When an O atom (neighbours Zn at 1.92 Å (which has 3 O), Zn at 1.94 Å (4 O), In at 2.08 Å (5 O); 2.77 Å from the defect) at interstitial H (charge -1; as H on metal; nearest metals Zn at 1.8 Å, In at 1.9 Å, In at 2.8 Å, Ga at 2.8 Å and In at 3.1 Å) in low-density a-InGaZnO4 model with ρ = 5.24 g·cm⁻³ is calculated with HSE06 ΔSCF on r²SCAN geometries (remark: not checked against measurements; a learned potential made the glass; usually not the lowest form at this charge; without the cell's charged background, about 0.2 eV higher per unit of positive charge), the ΔEB(O 1s) with respect to the pristine-film O average is -0.80 eV.